Calculated properties

compound & system & functional & remark & 0 K thermochemical limit for the reaction [eV] \\
\hline
CO⁺ + MoH(CO)3 + 2e⁻ fragmentation channel of gas-phase MoH(CO)4 under electron impact & - & CCSD(T)//ωB97X-D3(BJ) & not checked against measurements & 15.51 \\
gas-phase dissociative electron attachment e⁻ + GeHMeCl → GeHMe + Cl⁻ & - & PBE0-D3(BJ)//ωB97X-D3(BJ) & not checked against measurements & -0.30 \\
NH2⁺ + GeCl3 + 2e⁻ fragmentation channel of gas-phase GeCl3(NH2) under electron impact & - & ωB97M-V//ωB97X-D3(BJ) & not checked against measurements & 14.64 \\
gas-phase EI fragmentation GeH2F2 + e⁻ → [GeH2F]⁺ + F + 2e⁻ & - & CCSD(T)//ωB97X-D3(BJ) & not checked against measurements & 13.83 \\
gas-phase dissociative ionization e⁻ + PMe3 → PMe2⁺ + CH3 + 2 e⁻ & - & CCSD(T)//ωB97X-D3(BJ) & not checked against measurements & 11.05 \\
the gas-phase dissociative electron attachment e⁻ + ZnH(iPr) → ZnH⁻ + iPr & - & PBE0-D3(BJ)//ωB97X-D3(BJ) & not checked against measurements & 1.72 \\
gas-phase ion-pair formation e⁻ + CuCp(OH) → CuCp⁺ + OH⁻ + e⁻ & - & B2GP-PLYP-D3(BJ)//ωB97X-D3(BJ) & not checked against measurements; the double hybrid and the other functionals disagree & 8.02 \\
gas-phase DEA reaction AsBr2 + e⁻ → AsBr + Br⁻ & - & CCSD(T)//ωB97X-D3(BJ) & not checked against measurements & -0.77 \\
gas-phase dissociative electron attachment e⁻ + WCp → W⁻ + Cp & - & r²SCAN-D4//ωB97X-D3(BJ) & not checked against measurements; a ground state's spin is unsure; a structure keeps a stray imaginary mode & 2.48 \\
gas-phase dissociative electron attachment e⁻ + GaMe2(OMe) → GaMe(OMe)⁻ + CH3 & - & r²SCAN-D4//ωB97X-D3(BJ) & not checked against measurements & 1.57 \\
gas-phase ion-pair dissociation e⁻ + CFClBr2 → CFBr2⁺ + Cl⁻ + e⁻ & - & CCSD(T)//ωB97X-D3(BJ) & not checked against measurements & 7.65 \\
electron-induced dipolar dissociation of gaseous GaH2(OH) into GaH2⁺ and OH⁻ & - & CCSD(T)//ωB97X-D3(BJ) & not checked against measurements & 9.89 \\
gas-phase ion-pair formation e⁻ + tBuBr → tBu⁺ + Br⁻ + e⁻ & parent molecule: tert-butyl bromide & B2GP-PLYP-D3(BJ)//ωB97X-D3(BJ) & not checked against measurements & 6.37 \\
the gas-phase dissociative ionization e⁻ + HfHCl3 → HfCl3⁺ + H + 2 e⁻ & - & B2GP-PLYP-D3(BJ)//ωB97X-D3(BJ) & not checked against measurements & 10.94 \\
reaction GaHCl2(g) + e⁻ → GaHCl⁻(g) + Cl(g) & - & PBE0-D3(BJ)//ωB97X-D3(BJ) & not checked against measurements & 2.39 \\
gas-phase dissociative attachment (e + Ti(SiH3)4 → SiH3 + Ti(SiH3)3⁻) & - & PBE0-D3(BJ)//ωB97X-D3(BJ) & not checked against measurements & -0.98 \\
gas-phase DEA reaction NiCl2(PH3) + e⁻ → NiCl(PH3) + Cl⁻ & - & B2GP-PLYP-D3(BJ)//ωB97X-D3(BJ) & not checked against measurements & -1.28 \\
the gas-phase dissociative ionization e⁻ + CuCl(thf) → Cu(thf) + Cl⁺ + 2 e⁻ & thf: tetrahydrofuran & ωB97M-V//ωB97X-D3(BJ) & not checked against measurements & 17.88 \\
gas-phase EI fragmentation ScOF + e⁻ → [ScF]⁺ + O + 2e⁻ & - & r²SCAN-D4//ωB97X-D3(BJ) & not checked against measurements & 13.41 \\
the gas-phase dissociative ionization e⁻ + SiHF2Br → SiHFBr⁺ + F + 2 e⁻ & - & PBE0-D3(BJ)//ωB97X-D3(BJ) & not checked against measurements & 14.51 \\
gas-phase dissociative electron attachment e⁻ + InEt2(hmds) → InEt(hmds)⁻ + C2H5 & hmds: bis(trimethylsilyl)amido & r²SCAN-D4//ωB97X-D3(BJ) & not checked against measurements & 0.35 \\
gas-phase dissociative electron attachment e⁻ + SiEtCl3 → SiCl3⁻ + C2H5 & - & PBE0-D3(BJ)//ωB97X-D3(BJ) & not checked against measurements & 0.90 \\
gas-phase DEA reaction COBr2 + e⁻ → CBr2 + O⁻ & - & PBE0-D3(BJ)//ωB97X-D3(BJ) & not checked against measurements & 5.96 \\
gas-phase dissociative ionization e⁻ + GeMe2Et → GeMeEt + CH3⁺ + 2 e⁻ & - & r²SCAN-D4//ωB97X-D3(BJ) & not checked against measurements & 12.21 \\
gas-phase DEA reaction POCl + e⁻ → PCl + O⁻ & - & B2GP-PLYP-D3(BJ)//ωB97X-D3(BJ) & not checked against measurements & 5.06 \\
the gas-phase dissociative electron attachment e⁻ + In(OiPr)2 → In(OiPr)⁻ + OiPr & - & PBE0-D3(BJ)//ωB97X-D3(BJ) & not checked against measurements & 0.93 \\
gas-phase dissociative ionization e⁻ + Ga(OMe)3 → Ga(OMe)2⁺ + OCH3 + 2 e⁻ & - & r²SCAN-D4//ωB97X-D3(BJ) & not checked against measurements & 10.92 \\
gas-phase dissociative electron attachment e⁻ + SiCl2(NMe2) → SiCl2⁻ + NMe2 & - & B2GP-PLYP-D3(BJ)//ωB97X-D3(BJ) & not checked against measurements & 1.17 \\
gas-phase dissociative electron attachment e⁻ + Ta(OMe)2 → Ta(OMe) + OCH3⁻ & - & ωB97M-V//ωB97X-D3(BJ) & not checked against measurements; a ground state's spin is unsure & 3.96 \\
Ag⁺ + OH + 2e⁻ product channel in the electron ionization of gas-phase Ag(OH) & - & ωB97M-V//ωB97X-D3(BJ) & not checked against measurements & 9.71 \\
gas-phase dissociative ionization e⁻ + InMe2(AsH3) → InMe2⁺ + AsH3 + 2 e⁻ & - & CCSD(T)//ωB97X-D3(BJ) & not checked against measurements & 6.02 \\
gas-phase negative ion production via e⁻ + CF3CF=CHF → CF3CFCH + F⁻ & parent molecule: (Z)-1,2,3,3,3-pentafluoropropene & ωB97M-V//ωB97X-D3(BJ) & not checked against measurements & 1.94 \\